a Si3≡Si• dangling bond near the HfO₂/Si(001) interface (0.7 Å into the Si from interface 2, the lower (001) face of Si against HfO2, total charge 0, reaction: among the atoms of Si-H + HCl, a step that breaks Si-H, O-H and Hf-Cl and forms Si-Cl, Hf-Cl, Hf-H and H-H) was studied in r2SCAN (remark: one path at one site in one model; a more direct path may be much lower; only H's modes are counted; not checked against measurements), where its ΔZPE of the forward barrier for H equals -0.147 eV, its ZPE correction to the forward barrier (D) equals -0.104 eV, its zero-point energy correction to the reverse barrier for hydrogen equals -0.117 eV, its zero-point shift of the backward barrier, ²H equals -0.083 eV, its ZPE(final state) − ZPE(initial state), H isotope equals -0.030 eV and its change in reaction energy due to zero-point energy, deuterated equals -0.021 eV.
Within r2SCAN, a Ga dangling bond back-bonded to three N atoms near the interface of Si₃N₄ on the polar faces of Al₀.₂₅Ga₀.₇₅N (0.6 Å into the Al0.25Ga0.75N from interface 1, the metal face, (0001), of Al0.25Ga0.75N against Si3N4, total charge 0, reaction: Ga-H → bare Ga + H on a nearby anion) (remark: one path at one site in one model; a route with other bond changes is lower; the products have a lower arrangement; only H's modes are counted; not checked against measurements) is found to have a ΔZPE of the forward barrier for H of -0.029 eV, a ZPE correction to the forward barrier (D) of -0.021 eV, a zero-point energy correction to the reverse barrier for hydrogen of -0.135 eV, a zero-point shift of the backward barrier, ²H of -0.096 eV, a ZPE(final state) − ZPE(initial state), H isotope of 0.106 eV and a change in reaction energy due to zero-point energy, deuterated of 0.075 eV.